[DFT-r2SCAN] La2RhPdZn [#11]: nearest-neighbour bond length d(Rh–Zn) = 2.58 Å, nearest-neighbour bond length d(Pd–Zn) = 2.71 Å, nearest-neighbour bond length d(La–Rh) = 2.82 Å
[r2SCAN+U] Rb2Np3RuO12 [P-1]: Ru local moment = 1.03 μ_B
[r2SCAN+rVV10] KLi2LaCl6 [R3]: CB1–CB2 separation = 0.04 eV, hole mass = 5.8 m0, hole DOS mass mdh = 9.1 m0, hole effective density of states (Nv) at room temperature = 6.9e+20 per cm³, energy offset between the first and second valence bands = 0.00 eV
[DFT-r2SCAN] Y3Pd2PtIn3 [#189]: second-order elastic constant C11 = 136 GPa, second-order elastic constant C12 = 84.4 GPa, second-order elastic constant C13 = 88.6 GPa, second-order elastic constant C33 = 105 GPa, second-order elastic constant C44 = 43.6 GPa